Simulation summary

The (110) surface of Ir4Rh (I4/m) (8.5 Å film) was studied in DFT (r2SCAN), where its density of states N(E) averaged over approximately E_F ± 0.2 eV equals 1.327 states/eV per atom.

A (010) film of Mo2WTa (thickness ≈ 9 Å, indices referred to the ordered cell, Nb substituted for the outermost Mo) was studied in HISS+SOC, where its density of states N(E) averaged over approximately E_F ± 0.2 eV equals 0.552 states/eV per atom.

Within DFT (r2SCAN), the (110) surface of ZnAuTi4 (P4/mmm, no. 123) (film 8.5 angstroms in thickness) is found to have a density of states N(E) averaged over approximately E_F ± 0.2 eV of 1.337 states/eV per atom.

Within DFT (r2SCAN), a sheet of NbTi2SnS8 (C2) (2 layers) is found to have a density of states N(E) averaged over approximately E_F ± 0.2 eV of 0.343 states/eV per atom.

In4GaAsSb4 (R3m) was studied in DFT-PBEsol, where its density of states N(E) averaged over approximately E_F ± 0.2 eV equals 0.047 states/eV per atom, its VRH shear modulus G equals 22.49 GPa, its Young's modulus (Voigt–Reuss–Hill average) equals 58.03 GPa, its stiffness matrix element C11 equals 79.16 GPa, its stiffness matrix element C12 equals 31.19 GPa and its stiffness matrix element C13 equals 26.75 GPa.

The (11-20) surface of Ga4Ni2CoCa (R-3m, no. 166) (film 4.0 angstroms in thickness) was studied in DFT (r2SCAN), where its density of states N(E) averaged over approximately E_F ± 0.2 eV equals 0.809 states/eV per atom.

A (110) film of Cu2MnRb2Te4 (thickness: approx. 8 Å, indexing: ordered cell) was studied in DFT (LDA) (remark: doubtful), where its density of states N(E) averaged over approximately E_F ± 0.2 eV equals 0.308 states/eV per atom and its near-E_F spin polarization equals 55.01 %.

The (101) surface of ordered Ta2Ge0.5Si0.5 (P4/mcc, no. 124) (film 5.9 angstroms in thickness) was studied in r2SCAN+SOC, where its density of states N(E) averaged over approximately E_F ± 0.2 eV equals 0.818 states/eV per atom.

A (110) film of Ti2NbRu3 (about 9 Å thick ({110} on the underlying cubic axes), with Al for the outermost Ru) was studied in hybrid DFT (HSE06), where its density of states N(E) averaged over approximately E_F ± 0.2 eV equals 0.323 states/eV per atom.

A (001) film of Pb8Te (ca. 10 Å thick) was studied in WC, where its density of states N(E) averaged over approximately E_F ± 0.2 eV equals 0.502 states/eV per atom.

Within hybrid DFT (HSE06), the (001) surface of Ga4La9 (I4/m, no. 87) (film 7.6 angstroms in thickness) is found to have a density of states N(E) averaged over approximately E_F ± 0.2 eV of 0.935 states/eV per atom.

Within hybrid DFT (HSE06), the (110) surface of D03 Fe3Ge (film 8.0 angstroms in thickness) is found to have a density of states N(E) averaged over approximately E_F ± 0.2 eV of 0.244 states/eV per atom, a near-E_F spin polarization of -9.34 % and a largest single-site spin moment (m_max) of 3.161 μ_B.